Calculated properties

Task: estimate the binary-encounter-Bethe (BEB) theory on Hartree-Fock orbitals with an ωB97M-V threshold result for gaseous SbO (name: antimony monoxide) (remark: not checked against measurements).
Answer: σ_ion (total, electron impact, 10 eV) 0.264 Å², σ_ion (total, electron impact, 12 eV) 0.577 Å² and σ_ion (total, electron impact, 15 eV) 1.46 Å²

Task: estimate the HSE06 result for fluorine at the oxygen position next to lanthanum at the hafnium position in HfZrO4 (Pc, #7) (polar orthorhombic phase, Hf and Zr in alternate (001) planes, charge -1, spin 1/2, on the O site with 1 Hf and 2 Zr at a mean 2.11 Å, about C1 symmetry, nucleus: O with 2 Zr at 2.14 to 2.15 Å and 2 Hf at 2.14 to 2.19 Å, 2.15 Å from the atom with the most spin).
Answer: isotropic ¹⁷O HFCC -3.30 MHz, anisotropic ¹⁷O hyperfine coupling constant b (A∥ = a + 2b) -7.10 MHz, ¹⁷O NQCC -0.77 MHz, quadrupolar asymmetry parameter ηQ 0.70, local spin population from Voronoi analysis 0.087 electrons and p-projected spin magnetization within the atom's PAW sphere 0.021 electrons

Task: estimate the HSE06 on r2SCAN geometries result for an O atom (bonded to 3 In; to 4 In without the defect; 3.40 Å from the defect) at interstitial H (charge -1; as a hydroxyl; nearest metals In at 2.5 Å, In at 2.5 Å, In at 2.6 Å, In at 2.9 Å and In at 2.9 Å) in amorphous In-Zn-O with In:Zn = 5:1 (remark: such values missed their lab check; a learned potential made the glass; the structure isn't a minimum in HSE06; it may ionize in a larger cell; metals trap two of the electrons, and in HSE06 such forms are almost never as stable as charge +1; includes a lasting rearrangement of the glass).
Answer: NQCC C_Q for ¹⁷O 4.49 MHz

Task: estimate the DD-PBE0 on HSE06 geometries result for fluorine at the oxygen position next to zirconium at the lanthanum position in A-La2O3 (charge -1, spin 1/2, on the O site with 6 La at a mean 2.73 Å, about C1 symmetry, nucleus: O with 4 La at 2.31 to 2.38 Å, 2.38 Å from the atom with the most spin) (remark: the cell is far too small for this state).
Answer: isotropic ¹⁷O HFCC -2.09 MHz, anisotropic ¹⁷O hyperfine coupling constant b (A∥ = a + 2b) -3.76 MHz, ¹⁷O NQCC 0.91 MHz and local spin population from Voronoi analysis 0.073 electrons